compound & system & method & remark & transition-state energy (relative to the separated reactants) [eV] \\
\hline
amorphous SiO2 with 4.1 OH per nm², carrying the product of O-H* + Mo(cht)(CO)3 → O-Mo(CO)3(cht·H)* & reaction Mo(CO)3(cht·H)* + H2 → MoH(CO)3(cht·H)* + H* (with that H on an atom that held the fragment), 1.45 nm² cell & HSE06-D3(BJ)//r²SCAN+rVV10 & not checked against measurements; a lower path may exist; one patch of a glass that a learned potential made; the reference surface relaxed to a lower form; the slab has a lower form & 1.19 \\